Simulation summary

Task: estimate the PBEsol result for Pd2Au8InSn (No. 2) (-2.25% biaxial strain in the (001) plane, other dimensions held) (remark: doubtful).
Answer: energy relative to the unstrained cell 19.52 meV/atom

Q: What does MACE-MPA-0 (machine-learned potential) give for NaZnSb (sodium zinc antimonide) (No. 129) (+3% biaxial strain in the (001) plane)?
A: The energy relative to the unstrained cell is 7.358 meV/atom and the mean in-plane stress, positive in tension is 1.484 GPa.

Q: What does PBEsol give for Cs2InBiI6 (No. 225) (+3% biaxial strain in the (111) plane)?
A: The energy relative to the unstrained cell is 3.579 meV/atom and the mean in-plane stress, positive in tension is 0.414 GPa.

Task: estimate the PET-OMAD-S (machine-learned potential) result for CuO (copper monoxide) (No. 131) (+2.25% biaxial strain in the (110) plane, other dimensions held).
Answer: energy relative to the unstrained cell 12.07 meV/atom and mean in-plane stress, positive in tension 7.667 GPa

Q: What does MACE-MPA-0 (machine-learned potential) give for Rb2CoF6 (No. 225) (-3.6% uniaxial strain along [001], other dimensions held)?
A: The energy relative to the unstrained cell is 2.576 meV/atom and the uniaxial stress, positive in tension is -1.104 GPa.

Q: What does PET-OMat-S (machine-learned potential) give for Mn2Co4AlGe (P4/mmm) (-1.5% uniaxial strain along [001])?
A: The energy relative to the unstrained cell is 1.583 meV/atom and the uniaxial stress, positive in tension is -2.859 GPa.

Task: estimate the PBEsol result for Cs2Rh2NiS4 (No. 67) (-1.6% biaxial strain in the (001) plane).
Answer: energy relative to the unstrained cell 2.429 meV/atom and mean in-plane stress, positive in tension -1.007 GPa

Q: What does r²SCAN give for HfWMn4 (No. 216) (+4.5% uniaxial strain along [111], other dimensions held) (remark: doubtful)?
A: The energy relative to the unstrained cell is 29.51 meV/atom.

Task: estimate the PBEsol result for MnFe3Co3Pt (No. 99) (-1% biaxial strain in the (001) plane) (remark: not the ground state).
Answer: energy relative to the unstrained cell 1.910 meV/atom and mean in-plane stress, positive in tension -2.662 GPa

Q: What does r²SCAN give for LaAlS3 (No. 167) (-3% uniaxial strain along [1-100])?
A: The energy relative to the unstrained cell is 4.703 meV/atom and the uniaxial stress, positive in tension is -2.616 GPa.

Q: What does N12 give for SrCaAg2AsP (No. 164) (+1.5% biaxial strain in the (0001) plane)?
A: The energy relative to the unstrained cell is 5.087 meV/atom and the mean in-plane stress, positive in tension is 2.458 GPa.

Task: estimate the SevenNet-0 (machine-learned potential) result for TiCo7 (No. 187) (+1.5% biaxial strain in the (0001) plane, other dimensions held).
Answer: energy relative to the unstrained cell 6.027 meV/atom and mean in-plane stress, positive in tension 5.504 GPa

Q: What does r²SCAN give for η-AuSn4 (No. 68) (+6.75% shear strain between [100] and [010]) (remark: doubtful)?
A: The energy relative to the unstrained cell is 3.829 meV/atom.

Task: estimate the PET-OMat-S (machine-learned potential) result for Na2CrO4 (sodium chromate(VI)) (No. 148) (-0.5% biaxial strain in the (0001) plane).
Answer: energy relative to the unstrained cell 0.086 meV/atom and mean in-plane stress, positive in tension -0.177 GPa

Task: estimate the PBEsol result for WS3 (tungsten(VI) sulfide) (No. 221) (-0.5% uniaxial strain along [111]) (remark: doubtful: the k-mesh, or the interpolation on it, may be too coarse).
Answer: energy relative to the unstrained cell 0.157 meV/atom and uniaxial stress, positive in tension -0.342 GPa

Q: What does PET-OMat-S+D3(BJ) (machine-learned potential) give for Na4Y2ScInS8 (No. 12) (+3% biaxial strain in the (100) plane)?
A: The energy relative to the unstrained cell is 12.57 meV/atom and the mean in-plane stress, positive in tension is 2.949 GPa.

Task: estimate the PET-MAD-S 1.6 (machine-learned potential) result for epsilon1-tricopper germanide (No. 59) (+1% biaxial strain in the (001) plane).
Answer: energy relative to the unstrained cell 1.353 meV/atom and mean in-plane stress, positive in tension 1.740 GPa

Task: estimate the PBEsol result for BiTeS (No. 12) (-1% biaxial strain in the (001) plane).
Answer: energy relative to the unstrained cell 1.340 meV/atom and mean in-plane stress, positive in tension -0.729 GPa

Q: What does rVV10 give for C6H9N3S2 (P21) (+2.4% biaxial strain in the (001) plane)?
A: The energy relative to the unstrained cell is 0.677 meV/atom and the mean in-plane stress, positive in tension is 0.379 GPa.

Q: What does PBEsol give for In5P2As3 (I-4m2) (-0.8% biaxial strain in the (110) plane)?
A: The energy relative to the unstrained cell is 0.860 meV/atom and the mean in-plane stress, positive in tension is -0.638 GPa.

Task: estimate the r2SCAN+D3(BJ) result for Ga7AlTeSe7 (No. 156) (+1% uniaxial strain along [1-100], other dimensions held).
Answer: energy relative to the unstrained cell 0.653 meV/atom and uniaxial stress, positive in tension 0.976 GPa

Q: What does PBEsol give for PtCu (No. 5) (-1.2% biaxial strain in the (100) plane)?
A: The energy relative to the unstrained cell is 5.084 meV/atom and the mean in-plane stress, positive in tension is -5.009 GPa.

Q: What does PET-OMat-S (machine-learned potential) give for In2Al3As3Sb2 (No. 44) (+1.5% biaxial strain in the (001) plane)?
A: The energy relative to the unstrained cell is 2.851 meV/atom and the mean in-plane stress, positive in tension is 1.059 GPa.

Task: estimate the SG4 result for In2Al4P3Sb3 (No. 156) (-3% biaxial strain in the (0001) plane, other dimensions held).
Answer: energy relative to the unstrained cell 21.20 meV/atom and mean in-plane stress, positive in tension -4.665 GPa